First-principles data

## LiMgPdSn-type AlCoFeTi
r2SCAN+rVV10 results
ρ_calc: 6.63 g/cc
formation energy ΔEcp relative to the most competing phases: -20 meV/atom
atomization energy per atom: 5.12 eV atom⁻¹

## GaNiTi (P6̄2m, #189)
DFT (r2SCAN) results
ρ_calc: 7.18 g/cc
formation energy ΔEcp relative to the most competing phases: -35 meV/atom
atomization energy per atom: 4.64 eV atom⁻¹
D(EF): 0.54 per eV per atom

## HgMgP₄Si₂ (I4̄, #82)
DFT (r2SCAN) results
ρ_calc: 4.02 g/cc
formation energy ΔEcp relative to the most competing phases: -6 meV/atom
atomization energy per atom: 3.47 eV atom⁻¹

## Ge₃NdV (P6₃/mmc, #194)
DFT-PBEsol results
ρ_calc: 7.47 g/cc
formation energy ΔEcp relative to the most competing phases: 14 meV/atom
D(EF): 0.36 per eV per atom

## BaO₁₂Sr₃Ti₄ (Im3̄m, #229)
r2SCAN+rVV10 results
ρ_calc: 5.39 g/cc
formation energy ΔEcp relative to the most competing phases: 5 meV/atom
atomization energy per atom: 6.61 eV atom⁻¹

## pyrochlore Cd₂O₇Ru₂
DFT (r2SCAN) results
ρ_calc: 6.88 g/cc
formation energy ΔEcp relative to the most competing phases: -99 meV/atom
atomization energy per atom: 4.36 eV atom⁻¹

## Y3MgAl2 (P-3m1)
DFT (r2SCAN) results
ρ_calc: 3.90 g/cc
formation energy ΔEcp relative to the most competing phases: 9 meV/atom
atomization energy per atom: 3.91 eV atom⁻¹
D(EF): 0.49 per eV per atom

## tetragonal double perovskite CdO₆Sr₂W
DFT (r2SCAN) results
ρ_calc: 6.91 g/cc
formation energy ΔEcp relative to the most competing phases: 17 meV/atom
atomization energy per atom: 5.58 eV atom⁻¹

## Pr2InGe2 (P4/mbm)
DFT (r2SCAN) results
ρ_calc: 7.09 g/cc
formation energy ΔEcp relative to the most competing phases: -27 meV/atom
D(EF): 0.41 per eV per atom

## Bi₈In₄Nb₃O₂₈Re (P1, #1)
DFT (r2SCAN) results
ρ_calc: 7.98 g/cc
formation energy ΔEcp relative to the most competing phases: 22 meV/atom
atomization energy per atom: 4.91 eV atom⁻¹

## Br₂Cs₄O (I4/mmm, #139)
DFT (r2SCAN) results
ρ_calc: 3.88 g/cc
formation energy ΔEcp relative to the most competing phases: 39 meV/atom
atomization energy per atom: 2.81 eV atom⁻¹

## V2BC (Cmcm)
DFT (r2SCAN) results
ρ_calc: 5.69 g/cc
formation energy ΔEcp relative to the most competing phases: 46 meV/atom
atomization energy per atom: 6.51 eV atom⁻¹
D(EF): 0.49 per eV per atom